Within r2SCAN+rVV10, AuGaO$_2$ [No. 194] is found to have a magnetization M of 0.0 μB per atom.
Within r2SCAN, LuRh$_2$Sb [No. 225] is found to have a magnetization M of 0.0 μB per atom.
Within r2SCAN, LiIrSe₂ [P6₃/mmc] is found to have a magnetization M of 0.0 μB per atom.
Within optB86b-vdW, InSbO$_4$ [No. 14] is found to have a magnetization M of 0.0 μB per atom.
Au$_3$InPb [No. 14] was studied in r2SCAN, where its magnetization M equals 0.0 μB per atom.
TcAl6 [Cmcm] was studied in r2SCAN, where its magnetization M equals 0.0 μB per atom.
Within r2SCAN, NiPdAs [No. 189] is found to have a magnetization M of 0.0 μB per atom.
Tl3GaS3 [P-1] was studied in optB86b-vdW, where its magnetization M equals 0.0 μB per atom.
PbHfO3 [Pbam] was studied in r2SCAN, where its magnetization M equals 0.0 μB per atom.
LuBi$_2$O$_4$I [No. 123] was studied in r2SCAN, where its magnetization M equals 0.0 μB per atom.
FeAl6 [Cmcm] was studied in r2SCAN, where its magnetization M equals 0.0 μB per atom.
DyPtAs [No. 194] was studied in r2SCAN (remark: 4f moments left out), where its magnetization M equals 0.0 μB per atom.
Within PBE, CsRuGe [No. 129] is found to have a magnetization M of 0.0 μB per atom.
Within r2SCAN, TaCrSi [No. 62] is found to have a magnetization M of 0.0 μB per atom.
Within r2SCAN, orthorhombic Ag$_2$SO$_4$ is found to have a magnetization M of 0.0 μB per atom.
Within r2SCAN+rVV10, ZnGaAsBr [No. 194] is found to have a magnetization M of 0.0 μB per atom.